With rev-vdW-DF2, we obtain for CH3CH* → CH2CH* + H* on Cu(111) (remark: not checked against measurements) a ΔEr (each adsorbed species calculated separately) of 0.13 eV.

With HSE06-D3(BJ)//r2SCAN+rVV10, we obtain for the reaction GeH2* → GeH* + H* (decomposition of an adsorbed fragment; the group's H moves to a surface Ge atom that is two bonds from its site) bridging the two atoms of one dimer (Ge and Ge) on Ge(001)-(2×1), bare except at the reaction site (2.56 nm² supercell) (remark: not checked against measurements) a ΔE_rxn of -0.07 eV.

With RPBE//rev-vdW-DF2, we obtain for the reaction CHCCHCCH* → CHCCH* + CHC* on Si-terminated PtSi(011) (axes b < a < c) (remark: not checked against measurements) a ΔEr (each adsorbed species calculated separately) of 0.19 eV.

With RPBE//rev-vdW-DF2, we obtain for the reaction CHOH* → COH* + H* on N-terminated ε-TaN(10-11) (remark: not checked against measurements) a ΔEr (each adsorbed species calculated separately) of -0.47 eV.

Calculations on the reaction SiHMe3 → SiMe3* + H* (dissociative adsorption) on bare Ru(0001) (1.01 nm² cell) with r2SCAN+rVV10 (remark: not checked against measurements) yield a reaction energy from separated reactants to product of -2.14 eV.

Calculations on the surface step Ir(CH2CHCH2)* + O* → Ir(CH2CHCH)* + OH* on the (111) face of iridium with r2SCAN+rVV10//rev-vdW-DF2 (remark: this method puts whole depositions too far uphill) yield a ΔEr (each adsorbed species calculated separately) of 0.49 eV.

With optB88-vdW//r2SCAN+rVV10, we obtain for the reaction O-H* + Zr(NMe2)4 → O-Zr(NMe2)3* + HNMe2 (Zr(NMe2)4 = tetrakis(dimethylamido)zirconium) on hydroxylated m-ZrO2(-111) with 4.5 bridging OH/nm² (surface cell area 1.33 nm²) (remark: not checked against measurements) an energy of the adsorbed products relative to the separated reactants of -3.12 eV, a net reaction energy with reactants and products at infinite separation of -3.04 eV and a by-product desorption energy of 0.08 eV.

Calculations on the reaction MoCl5 → MoCl5* (between the inhibitors) at a full inhibitor layer of benzotriazole (bound by benzotriazole → C6H4N3* + ½ H2; 5.0 per nm²), less one molecule per cell, on pristine TiN(100) (surface cell area 1.78 nm²) with r2SCAN+rVV10 (remark: not checked against measurements) yield an energy of the adsorbed products relative to the separated reactants of -1.95 eV.

With optB88-vdW//r2SCAN+rVV10, we obtain for the reaction [C2H5O]* + Mo(NtBu)2(NMe2)2 → NMe2* + [C2H5O]Mo(NtBu)2(NMe2) (Mo(NtBu)2(NMe2)2 = bis(tert-butylimido)bis(dimethylamido)molybdenum) at a full inhibitor layer of ethanol (bound by EtOH → C2H5O* + ½ H2; 5.9 per nm²) on clean Mo(110) surface (surface cell area 1.54 nm²) (remark: not checked against measurements) an energy of the adsorbed products relative to the separated reactants of 0.24 eV.

Calculations on the reaction Si-O + H2 → Si-H + H-O of one molecule with one Si-O bond in phosphosilicate glass with one P to eight Si (modelled as Si32P4O74) (at one 1.62 Å bond picked as typical, with the attacked Si bonded to 4 O, and the leaving O to 2 Si at an angle of 137° to the bond) with PBE0-D3(BJ) on r2SCAN+rVV10 geometries (remark: the same calculation in r2SCAN+rVV10 missed its lab check on reaction energies; the glass is a bond-switching model) yield a reaction energy ΔE referenced to the isolated molecule and the bare glass, negative if favorable of 1.00 eV.

Calculations on the reaction [C4H9O3P]H* + Ru(EtCp)2 → [C4H9O3P]Ru(EtCp)* + EtCpH (Ru(EtCp)2 = bis(ethylcyclopentadienyl)ruthenium) at a full inhibitor layer of butylphosphonic acid (bound by BuPO3H2 + OH* → PC4H10O3* + H2O; 3.3 per nm²), less one molecule per cell, on amorphous HfO2 film surface with an areal OH density of 6.7/nm² (surface cell area 1.19 nm²) with optB88-vdW//r2SCAN+rVV10 (remark: not checked against measurements; one patch of a glass that a learned potential made) yield an energy of the adsorbed products relative to the separated reactants of 0.28 eV and a net reaction energy with reactants and products at infinite separation of 1.18 eV.

With rev-vdW-DF2, we obtain for the loss of CH3C(CH2)CH3 from Ti(CH3C(CH2)CH3)(CH3)Cl2* to form Ti(CH3)Cl2* + CH3C(CH2)CH3* on γ-TiAl(110) (Al-terminated) (remark: this method puts whole depositions too far uphill) a ΔEr (each adsorbed species calculated separately) of 0.00 eV.

Calculations on the reaction O-H* + Si(nPr)(OMe)3 → O-Si(nPr)(OMe)2* + MeOH (Si(nPr)(OMe)3 = trimethoxy(propyl)silane) on methyl-functionalized amorphous SiO2 (model of SiOCH) with 2.8 Si-CH3/nm² and 1.4 OH/nm² (surface cell area 1.45 nm²) with rev-vdW-DF2//r2SCAN+rVV10 (remark: not checked against measurements; one patch of a glass that a learned potential made; the slab may have a lower form) yield an energy of the adsorbed products relative to the separated reactants of -0.93 eV, a net reaction energy with reactants and products at infinite separation of -0.62 eV and a by-product desorption energy of 0.30 eV.

With optB88-vdW//rev-vdW-DF2, we obtain for C–H bond scission in CH* to give C* and H* on Rh(111) at a precoverage of 4.0 C/nm² (supercell area of 1.01 nm²) (remark: not checked against measurements) a ΔEr (each adsorbed species calculated separately) of 0.79 eV.

Calculations on CHOH(ads) → COH(ads) + H(ads) on CoAl(110) with mixed Al/Co termination with rev-vdW-DF2 (remark: not checked against measurements) yield a ΔEr (each adsorbed species calculated separately) of -0.98 eV.

With rev-vdW-DF2, we obtain for the elementary step B2_ads → 2 B_ads at the Al-terminated Al3Ti(110) surface (remark: not checked against measurements; the surface itself rearranges) a ΔEr (each adsorbed species calculated separately) of 1.83 eV.

Calculations on the reaction Ta-O + H2O → Ta-OH + H-O of one molecule with one Ta-O bond in amorphous Ta2O5 (at one 2.07 Å bond picked as typical, with the attacked Ta bonded to 6 O, and the leaving O to 3 Ta at angles of 106° and 106° to the bond) with PBE0-D3(BJ) on r2SCAN+rVV10 geometries (remark: the same calculation in r2SCAN+rVV10 missed its lab check on reaction energies; a learned potential made the glass; other bonds change too; the search is unsure in glasses with a metal; the attacked bond doesn't fully break) yield a reaction energy ΔE referenced to the isolated molecule and the bare glass, negative if favorable of 0.47 eV.

Calculations on the reaction Si-C + H2O → Si-OH + H-C of one molecule with one Si-C bond in Si40O40N18C10H14 model of amorphous SiOCN with 11 at.% hydrogen (scissile bond of 1.98 Å chosen to give a low-energy transition structure, attacked Si center bearing 3 O and 1 C, departing C bearing 2 H and 2 Si, angled 101°, 102° and 140° from that bond) with r2SCAN on r2SCAN+rVV10 geometries (remark: the same calculation in r2SCAN+rVV10 missed its lab check on reaction energies; the glass is a bond-switching model) yield a reaction energy ΔE referenced to the isolated molecule and the bare glass, negative if favorable of -2.96 eV.

Calculations on the elementary step CCCCC* → CCCC* + C* on RhAl(110) with mixed Al/Rh termination with r2SCAN+rVV10//rev-vdW-DF2 (remark: not checked against measurements) yield a ΔEr (each adsorbed species calculated separately) of 0.80 eV.

With RPBE//rev-vdW-DF2, we obtain for the reaction CH2CH* → CH2C* + H* on Si-terminated ZrSi2(021) (axes c < a < b) (remark: not checked against measurements) a ΔEr (each adsorbed species calculated separately) of 0.43 eV.

Calculations on the etch step (*Ge)(*GeF)(*Si)SiF + H(g) → (*Ge)(*Si)SiHF + *GeF• (H• breaking the Si-Ge dimer bond, from the Si side) on Si0.5Ge0.5(100)-(2×1), with one F on each dimer atom (at a site where one Si atom starts bonded to F at 1.59, Si at 2.36, Ge at 2.39, Ge at 2.47 Å, 1.22 nm² cell) with rev-vdW-DF2//r2SCAN+rVV10 (remark: not checked against measurements; one random arrangement of the alloy) yield a reaction energy relative to the separated reactants of -2.05 eV.

With r2SCAN+rVV10//rev-vdW-DF2, we obtain for the reaction CH3C(O)CHC(CH2)O* + O* → CH2C(O)CHC(CH2)O* + OH* on Ni(111) (remark: not checked against measurements) a ΔEr (each adsorbed species calculated separately) of 0.02 eV.

With rev-vdW-DF2//r2SCAN+rVV10, we obtain for the reaction O-H* + AlMe3 → O-AlMe2* + CH4 (AlMe3 = trimethylaluminium) on amorphous Al2O3 with 7.2 OH per nm² (1.11 nm² cell) (remark: not checked against measurements; one patch of a glass that a learned potential made; the slab has a lower form) an energy of the adsorbed products relative to the separated reactants of -3.29 eV, a net reaction energy with reactants and products at infinite separation of -3.10 eV and a by-product desorption energy of 0.19 eV.

Calculations on the reaction H* + H* → H2(g) (recombinative desorption) at two neighbouring top atoms (Ga-H and Ga-H) on H-covered GaN(0001), strained by −3.0% in its plane (θ(H) = 3/4, in-plane cell area 0.99 nm²) with RPBE//r2SCAN+rVV10 (remark: not checked against measurements) yield an energy of reaction to the separated products of 1.98 eV, a reaction energy to the adsorbed products, before desorption of 2.05 eV and a product desorption energy of -0.07 eV.